Simulation summary

At the r2SCAN+rVV10 level, Sb(0001) on HfO2(001) (tetragonal zirconia structure) shows an interlayer distance at the interface of 2.67 Å.

At the r2SCAN+rVV10 level, the Ag(001)–Nb2O5(100) interface shows an interlayer distance at the interface of 2.16 Å.

According to r2SCAN+rVV10, Ir(111) on TiO2-ended SrTiO3(001) (cubic perovskite structure) has an interlayer distance at the interface of 2.15 Å.

According to r2SCAN+rVV10, the TiN(001)–KBr(001) interface has an interlayer distance at the interface of 3.16 Å.

At the r2SCAN+rVV10 level, the Sn(100)–Nb2O5(110) interface shows an interlayer distance at the interface of 2.35 Å.

According to r2SCAN+rVV10, Ag(001) on InTaO4(010) (wolframite structure) has an interlayer distance at the interface of 2.09 Å.

At the r2SCAN+rVV10 level, the In(101)–HfSiO4(101) interface shows an interlayer distance at the interface of 2.50 Å.

According to r2SCAN+rVV10, the Ir(001)–SnO2(101) interface has an interlayer distance at the interface of 1.54 Å.

According to r2SCAN+rVV10, the Ag(111)–WO3(001) interface has an interlayer distance at the interface of 1.90 Å.

According to r2SCAN+rVV10, the Ag(111)–SrO(001) interface has an interlayer distance at the interface of 2.87 Å.

According to r2SCAN+rVV10, the Ir(001)–LaScO3(100) interface has an interlayer distance at the interface of 1.58 Å.

According to r2SCAN+rVV10, the Pd(111)–tetragonal zirconia-type ZrO2(101) interface has an interlayer distance at the interface of 2.00 Å.

According to r2SCAN+rVV10, Rh(001) on KTaO3(110) (cubic perovskite structure) has an interlayer distance at the interface of 1.56 Å.

At the r2SCAN+rVV10 level, the Bi(0001)–polar orthorhombic hafnia-type HfO2(100) interface shows an interlayer distance at the interface of 2.42 Å.

According to r2SCAN+rVV10, the Sb(0001)–quartz-type SiO2(0001) interface has an interlayer distance at the interface of 3.45 Å.

According to r2SCAN+rVV10, the Ru(0001)–tetragonal zirconia-type HfO2(001) interface has an interlayer distance at the interface of 1.81 Å.

At the r2SCAN+rVV10 level, the Ru(0001)–LaAlO3(10−14) interface shows an interlayer distance at the interface of 1.89 Å.

At the r2SCAN+rVV10 level, the Re(0001)–corundum-type Al2O3(0001) interface shows an interlayer distance at the interface of 2.38 Å.

According to r2SCAN+rVV10, the TiN(001)–LaAlO3(11−20) interface has an interlayer distance at the interface of 2.02 Å.

According to r2SCAN+rVV10, Al(111) on YF3(001) (β-YF3 structure) has an interlayer distance at the interface of 2.19 Å.

At the r2SCAN+rVV10 level, the Co(0001)–LaScO3(100) interface shows an interlayer distance at the interface of 1.64 Å.

At the r2SCAN+rVV10 level, the CuPd(110)–BaWO4(001) interface shows an interlayer distance at the interface of 2.25 Å.

At the r2SCAN+rVV10 level, the Ag(001)–β-gallia-type Al2O3(100) interface shows an interlayer distance at the interface of 2.73 Å.

According to r2SCAN+rVV10, the Sn(100)–bixbyite-type In2O3(110) interface has an interlayer distance at the interface of 2.25 Å.

At the r2SCAN+rVV10 level, the Sn(100)–Ta2O5(100) interface shows an interlayer distance at the interface of 2.57 Å.

At the r2SCAN+rVV10 level, the Na(110)–Sr-terminated SrHfO3(010) interface shows an interlayer distance at the interface of 2.70 Å.

At the r2SCAN+rVV10 level, the Rh(001)–MoO3(100) interface shows an interlayer distance at the interface of 1.67 Å.

According to r2SCAN+rVV10, In(101) on CdF2(110) (fluorite structure) has an interlayer distance at the interface of 2.39 Å.

At the r2SCAN+rVV10 level, the TiAl(101)–CaF2(111) interface shows an interlayer distance at the interface of 1.99 Å.

At the r2SCAN+rVV10 level, the Pt(001)–Ta2O5(111) interface shows an interlayer distance at the interface of 1.81 Å.

According to r2SCAN+rVV10, the Cu(111)–Na2O(111) interface has an interlayer distance at the interface of 2.82 Å.

According to r2SCAN+rVV10, the Pb(111)–MgO(110) interface has an interlayer distance at the interface of 2.53 Å.